DFT results

Within r2SCAN+rVV10, one H2O molecule on free-standing monolayer h-BN with a ten-atom hole (two fused rings) whose 8 rim atoms each carry one H (the relaxed defect's two sides differ, and one is called the upper, in its physisorption well on the upper side) (remark: the molecule can also react with the sheet) is found to have a longest O-H bond length in the molecule of 0.968 Å, a largest displacement of an atom of the sheet of 0.69 Å and a net spin moment of 0.00 μB.